Computed values

crystal & case & functional & remark & harmonic wavenumber [cm-1] \\
\hline
α-cristobalite SiO2(101) with 4.9 single silanols per nm² & band of the antisymmetric Hf-Cl stretch of Cl bonded to Hf (one mode per cell) at the reacting site after the step Ge-O-H* + HfCl4 → Ge-O-HfCl3* + HCl (earlier: GeCl4 binds at O-H and loses Cl as HCl, then H2O replaces the grafted group's Cl with OH, releasing HCl (three times)), 1.6 nm² cell & DFT (PBEsol) & such values missed their lab check in r2SCAN+rVV10; the product may have lower forms; less sure, as it couples to atoms that were held & 303 \\